Simulation summary

Compound & Case & Theory & Interatomic separation r(Hf-C) for the 3 C atoms closest to Hf [Å] & Stretching force constant between hafnium and each of its 3 nearest carbon atoms [eV/Å²] & Interatomic distance r(Hf–C) to the 4th closest C atom [Å] & Hf–C stretching force constant for the 4th nearest C atom [eV/Å²] \\
\hline
diamond (carbon) & Hf at a substitutional site, uncharged & r²SCAN & 1.88 & 37.4 & 2.08 & 18.4 \\